DFT results

[HSE06] Ti3ZnN2 (titanium zinc nitride) (P63/mmc): formation energy from the elements = -1.4 eV/atom
[LDA] InPSSe3 (P1) (remark: doubtful: it includes the strain energy of another functional's geometry): formation energy from the elements = -0.3 eV/atom
[AM05] In3Al2P4Sb (Imm2) (remark: doubtful: it includes the strain energy of another functional's geometry): formation energy from the elements = -0.2 eV/atom
[r²SCAN+D4] InGaP2 (indium gallium phosphide) (Cm): formation energy from the elements = -0.4 eV/atom